DFT results

- Ge3O4 [P42/mbc]: r2SCAN Fröhlich coupling constant α for electrons 1.26, polaron binding energy E_pol (electron) 84 meV, polaron mass for electrons 0.48 m_e, mean polar LO phonon energy 65 meV
- layered antiperovskite Li7O2Br3: r2SCAN Fröhlich coupling constant α for electrons 2.59, polaron binding energy E_pol (electron) 136 meV, polaron mass for electrons 0.79 m_e, mean polar LO phonon energy 51 meV
- strontium iodide [Pnma]: r2SCAN+rVV10 and r2SCAN Fröhlich coupling constant α for electrons 2.86, polaron binding energy E_pol (electron) 53 meV, polaron mass for electrons 1.2 m_e, hole Fröhlich coupling constant 3.54, binding energy of the hole polaron 66 meV, polaron-renormalised hole mass 2.3 m_e
- CoAl3O6 [R3]: r2SCAN+U Fröhlich coupling constant α for electrons 3.51, polaron binding energy E_pol (electron) 363 meV, polaron mass for electrons 9.1 m_e, mean polar LO phonon energy 98 meV
- ordered Mg0.5Zn0.5Se0.5S0.5 [P3m1]: r2SCAN Fröhlich coupling constant α for electrons 0.602, polaron binding energy E_pol (electron) 24 meV, polaron mass for electrons 0.20 m_e, hole Fröhlich coupling constant 1.32, binding energy of the hole polaron 54 meV, polaron-renormalised hole mass 1.3 m_e
- BaGeSi3O9 [P-6c2]: r2SCAN Fröhlich coupling constant α for electrons 2.85, polaron binding energy E_pol (electron) 172 meV, polaron mass for electrons 0.98 m_e, mean polar LO phonon energy 58 meV
- Tm(SeO3)F [P21/c]: r2SCAN Fröhlich coupling constant α for electrons 4.21, polaron binding energy E_pol (electron) 231 meV, polaron mass for electrons 4.9 m_e, hole Fröhlich coupling constant 5.83, mean polar LO phonon energy 52 meV
- lanthanum(III) tungstate [C2/c]: r2SCAN Fröhlich coupling constant α for electrons 4.29, polaron binding energy E_pol (electron) 250 meV, polaron mass for electrons 6.1 m_e, mean polar LO phonon energy 55 meV
- K6MgO4 [P63mc]: r2SCAN Fröhlich coupling constant α for electrons 2.96, polaron binding energy E_pol (electron) 142 meV, polaron mass for electrons 1.1 m_e, hole Fröhlich coupling constant 7.42, mean polar LO phonon energy 46 meV
- BaMg2(AsO4)2 [R-3]: r2SCAN Fröhlich coupling constant α for electrons 3.01, polaron binding energy E_pol (electron) 140 meV, polaron mass for electrons 0.84 m_e, hole Fröhlich coupling constant 7.17, mean polar LO phonon energy 45 meV
- SrHgO2 [R-3m]: r2SCAN Fröhlich coupling constant α for electrons 2.03, polaron binding energy E_pol (electron) 91 meV, polaron mass for electrons 0.90 m_e, hole Fröhlich coupling constant 3.25, binding energy of the hole polaron 148 meV, polaron-renormalised hole mass 3.7 m_e
- Al2SiSe [I-42d]: r2SCAN Fröhlich coupling constant α for electrons 0.342, polaron binding energy E_pol (electron) 14 meV, polaron mass for electrons 0.49 m_e, hole Fröhlich coupling constant 0.411, binding energy of the hole polaron 17 meV, polaron-renormalised hole mass 0.62 m_e
- Na4P2Se6 [Cmce]: r2SCAN+rVV10 and r2SCAN Fröhlich coupling constant α for electrons 1.27, polaron binding energy E_pol (electron) 29 meV, polaron mass for electrons 0.49 m_e, mean polar LO phonon energy 23 meV
- AgBiSnS4 [Imma]: r2SCAN+rVV10 and r2SCAN Fröhlich coupling constant α for electrons 0.798, polaron binding energy E_pol (electron) 24 meV, polaron mass for electrons 0.35 m_e, hole Fröhlich coupling constant 2.00, binding energy of the hole polaron 60 meV, polaron-renormalised hole mass 2.0 m_e
- Zr3O3N2 [Cm]: r2SCAN Fröhlich coupling constant α for electrons 1.97, polaron binding energy E_pol (electron) 172 meV, polaron mass for electrons 1.6 m_e, hole Fröhlich coupling constant 3.01, binding energy of the hole polaron 265 meV, mean polar LO phonon energy 85 meV
- BaEr2S4 [Pnma]: r2SCAN Fröhlich coupling constant α for electrons 1.59, polaron binding energy E_pol (electron) 58 meV, polaron mass for electrons 0.67 m_e, hole Fröhlich coupling constant 2.33, binding energy of the hole polaron 87 meV, polaron-renormalised hole mass 1.8 m_e
- Na2SrP4O12 [P4/nbm]: r2SCAN Fröhlich coupling constant α for electrons 3.23, polaron binding energy E_pol (electron) 176 meV, polaron mass for electrons 1.0 m_e, hole Fröhlich coupling constant 6.64, mean polar LO phonon energy 52 meV
- Ba2Cu2HfS5 [C2/m]: r2SCAN Fröhlich coupling constant α for electrons 1.79, polaron binding energy E_pol (electron) 44 meV, polaron mass for electrons 0.76 m_e, hole Fröhlich coupling constant 2.02, binding energy of the hole polaron 50 meV, polaron-renormalised hole mass 1.1 m_e
- DyCuW2O8 [P-1]: r2SCAN Fröhlich coupling constant α for electrons 3.45, polaron binding energy E_pol (electron) 175 meV, polaron mass for electrons 4.0 m_e, hole Fröhlich coupling constant 4.49, binding energy of the hole polaron 232 meV, polaron-renormalised hole mass 9.7 m_e
- cadmium cyanamide [R-3m]: r2SCAN Fröhlich coupling constant α for electrons 2.21, polaron binding energy E_pol (electron) 111 meV, polaron mass for electrons 1.0 m_e, mean polar LO phonon energy 49 meV
- Li4Al3Ge3O12Cl [P-43n]: r2SCAN Fröhlich coupling constant α for electrons 2.22, polaron binding energy E_pol (electron) 158 meV, polaron mass for electrons 0.79 m_e, hole Fröhlich coupling constant 14.5, mean polar LO phonon energy 69 meV
- KGaCl4 [Pnna]: r2SCAN+rVV10 and r2SCAN Fröhlich coupling constant α for electrons 3.24, polaron binding energy E_pol (electron) 77 meV, polaron mass for electrons 1.1 m_e, hole Fröhlich coupling constant 7.63, mean polar LO phonon energy 23 meV
- Ag2HfF6 [P-62m]: r2SCAN Fröhlich coupling constant α for electrons 3.06, polaron binding energy E_pol (electron) 136 meV, polaron mass for electrons 1.0 m_e, mean polar LO phonon energy 42 meV
- MgGa2SiN4 [I-42m]: r2SCAN Fröhlich coupling constant α for electrons 0.626, polaron binding energy E_pol (electron) 61 meV, polaron mass for electrons 0.31 m_e, hole Fröhlich coupling constant 1.29, binding energy of the hole polaron 126 meV, polaron-renormalised hole mass 1.5 m_e
- Sr2P6O17 [P21]: r2SCAN Fröhlich coupling constant α for electrons 2.94, polaron binding energy E_pol (electron) 172 meV, polaron mass for electrons 0.96 m_e, mean polar LO phonon energy 56 meV
- Cd7ZnTe8 [F-43m]: r2SCAN+rVV10 and r2SCAN Fröhlich coupling constant α for electrons 0.290, polaron binding energy E_pol (electron) 6.1 meV, polaron mass for electrons 0.099 m_e, hole Fröhlich coupling constant 0.712, binding energy of the hole polaron 15 meV, polaron-renormalised hole mass 0.72 m_e
- TlZnAsO4 [P21]: r2SCAN Fröhlich coupling constant α for electrons 4.19, polaron binding energy E_pol (electron) 134 meV, polaron mass for electrons 2.3 m_e, mean polar LO phonon energy 30 meV
- magnesium zirconate [R-3]: r2SCAN Fröhlich coupling constant α for electrons 5.33, polaron binding energy E_pol (electron) 473 meV, mean polar LO phonon energy 82 meV
- AgPN2 [I-42d]: r2SCAN Fröhlich coupling constant α for electrons 0.848, polaron binding energy E_pol (electron) 72 meV, polaron mass for electrons 0.56 m_e, hole Fröhlich coupling constant 1.48, binding energy of the hole polaron 127 meV, polaron-renormalised hole mass 1.9 m_e
- 2H-silver aluminate: r2SCAN Fröhlich coupling constant α for electrons 1.04, polaron binding energy E_pol (electron) 69 meV, polaron mass for electrons 0.64 m_e, hole Fröhlich coupling constant 2.57, binding energy of the hole polaron 177 meV, polaron-renormalised hole mass 4.4 m_e
- Y3BiO6 [R-3]: r2SCAN Fröhlich coupling constant α for electrons 6.66, hole Fröhlich coupling constant 5.43, binding energy of the hole polaron 314 meV, mean polar LO phonon energy 54 meV
- Ca2(BO3)Cl [P21/c]: r2SCAN Fröhlich coupling constant α for electrons 2.40, polaron binding energy E_pol (electron) 139 meV, polaron mass for electrons 0.81 m_e, hole Fröhlich coupling constant 8.30, mean polar LO phonon energy 56 meV